First-principles data

Task: estimate the DD-RSH-CAM result for K_Pb in lead zirconate in #55 (4h Wyckoff site, 8 O neighbours, mean distance 2.73 Å).
Answer: K–O nearest-neighbour bond length for charge +1 2.77 Å, off-centre displacement of the K atom at charge +1 0.33 Å, K–O nearest-neighbour bond length for charge -1 2.69 Å and off-centre displacement of the K atom at charge -1 0.32 Å

Q: What does r2SCAN give for K_Y in trigonal yttrium oxyfluoride?
A: The K–O nearest-neighbour bond length for charge +2 is 2.48 Å, the off-centre displacement of the K atom at charge +2 is 0.06 Å, the K–F nearest-neighbour bond length for charge +1 is 2.33 Å, the off-centre displacement of the K atom at charge +1 is 0.51 Å, the K–F nearest-neighbour bond length for charge -1 is 2.42 Å and the off-centre displacement of the K atom at charge -1 is 0.22 Å.

Q: What does r2SCAN give for K_Si in zircon (ZrSiO4)?
A: The K–O nearest-neighbour bond length for charge -1 is 2.28 Å, the off-centre displacement of the K atom at charge -1 is 0.96 Å, the K–O nearest-neighbour bond length for charge -2 is 2.19 Å, the off-centre displacement of the K atom at charge -2 is 1.02 Å, the K–O nearest-neighbour bond length for charge -3 is 2.20 Å and the off-centre displacement of the K atom at charge -3 is 1.07 Å.